| Formula | Space group | Case | Functional | Remark | Calculated energy gap [eV] |
|---|---|---|---|---|---|
| YSc2In3N6 | C2/m, monoclinic | uniaxial strain ∥ [010]: +1.6% | WC | doubtful: the gap is so narrow that the bands may be crossed or inverted | 0.1 |
| W2MoO9 | Cmmm, orthorhombic | (001)-plane biaxial strain: -1.5% | HSE06@PBE | - | 1.9 |